First-principles data

## Se10TaV3 (Pm, no. 6)
DFT (LDA) results
remark: doubtful: it includes the strain energy of another functional's geometry
energy of mixing from V2Se5 and Ta2Se5 in the Pmmn structure: 2.928 meV/atom

## Ni5Pt (P4/mmm, no. 123), (110) surface, 7.3 Å film
optPBE-vdW results
net magnetic moment: 0.58 μB per atom

## In4Sc5Zr (P4/mmm, no. 123), (110) surface, 9.3 Å film
DFT-r2SCAN results
density of states within about 0.2 eV of the Fermi level: 0.769 states/eV per atom

## IrNbO9W (P3, no. 143), neutral H interstitial, 36-atom cell
DFT-HSE06 results
density of states within about 0.4 eV of the Fermi level: 0.246 states/eV per atom